r²SCAN+D3(BJ) run on SnMgO2 [Fmm2], neutral Sn vacancy (site 2 of 2), 36-atom cell finished: net spin magnetisation per cell = 2 μB, largest single-site spin moment (m_max) = 0.305 μB
PET-OMAD-S (machine-learned potential) run on SnRh6Ti3Ge2 [Immm] finished: transverse acoustic velocity vT in polycrystalline form = 2.796 km/s, ΘD (elastic) = 384.2 K